* TiCu2Al4 (R3m): HSE06 hybrid DFT near-Fermi-level density of states (DOS, window half-width ≈ 0.4 eV) 0.385 states/eV per atom
* Ir2PtNiAl4 (P4mm), ruthenium atom occupying an iridium lattice site (Ru_Ir) (8-fold site), substitution level 1/8: BLYP near-Fermi-level density of states (DOS, window half-width ≈ 0.4 eV) 0.299 states/eV per atom
* TaNbNi10 (P-1): MS0 near-Fermi-level density of states (DOS, window half-width ≈ 0.4 eV) 0.925 states/eV per atom
* Zn5Pb3Si4 (P-43m): WC near-Fermi-level density of states (DOS, window half-width ≈ 0.4 eV) 0.361 states/eV per atom
* Co2Ni2Cu3 (R3m), iron atom occupying a nickel lattice site (Fe_Ni) (site 1 of 2), with 25% iron: DFT (PBEsol) near-Fermi-level density of states (DOS, window half-width ≈ 0.4 eV) 0.853 states/eV per atom, spin polarization around the Fermi energy -46.89 %, total magnetic moment per cell 10.35 Bohr magnetons, largest local magnetic moment (spin contribution) 2.455 Bohr magnetons
* HfPt3Se6Te2 (P3m1), phosphorus atom occupying a selenium lattice site (P_Se) (site 2 of 6), substitution level 1/18: rev-vdW-DF2 near-Fermi-level density of states (DOS, window half-width ≈ 0.4 eV) 0.304 states/eV per atom
* PdAu3Cu3Sn5 (Cm), neutral Au-on-Sn antisite (site 2 of 5), 36-atom cell: DFT-LDA near-Fermi-level density of states (DOS, window half-width ≈ 0.4 eV) 0.399 states/eV per atom
* Sr2Ag3Zn4Sn (P-4m2): HSE06 hybrid DFT near-Fermi-level density of states (DOS, window half-width ≈ 0.4 eV) 0.389 states/eV per atom
* V3C (Cmcm): HSE06 hybrid DFT near-Fermi-level density of states (DOS, window half-width ≈ 0.4 eV) 0.355 states/eV per atom
* HfZrTaSi6 (P2), neutral hafnium-on-tantalum antisite defect (Hf_Ta), 36 atoms/cell: HSEsol near-Fermi-level density of states (DOS, window half-width ≈ 0.4 eV) 0.239 states/eV per atom
* YRh2Sn (P6_3/mmc): HSE06 hybrid DFT near-Fermi-level density of states (DOS, window half-width ≈ 0.4 eV) 0.523 states/eV per atom
* CeIrIn5 (P4/mmm), manganese atom occupying an iridium lattice site (Mn_Ir), substitution level 1/4: PBEsol+SOC near-Fermi-level density of states (DOS, window half-width ≈ 0.4 eV) 1.173 states/eV per atom, largest local magnetic moment (spin contribution) 2.716 Bohr magnetons, largest single-atom μ_orb (magnitude) 0.409 Bohr magnetons
* Hf5Te4 (I4/m), selenium atom occupying a tellurium lattice site (Se_Te), substitution level 1/12: r2SCAN meta-GGA near-Fermi-level density of states (DOS, window half-width ≈ 0.4 eV) 0.547 states/eV per atom
* Sc3As2Te (P6_3/mmc), bromine atom occupying a tellurium lattice site (Br_Te), substitution level 1/8: r2SCAN meta-GGA near-Fermi-level density of states (DOS, window half-width ≈ 0.4 eV) 0.319 states/eV per atom
* Co4Pd3Ni3 (P3m1), indium atom occupying a palladium lattice site (In_Pd) (site 1 of 3), with 16.7% indium: HSE06 hybrid DFT near-Fermi-level density of states (DOS, window half-width ≈ 0.4 eV) 0.436 states/eV per atom, spin polarization around the Fermi energy -44.20 %, total magnetic moment per cell 22.3 Bohr magnetons, largest local magnetic moment (spin contribution) 2.330 Bohr magnetons
* Ta2VRu5 (Pbam): r2SCAN meta-GGA near-Fermi-level density of states (DOS, window half-width ≈ 0.4 eV) 0.495 states/eV per atom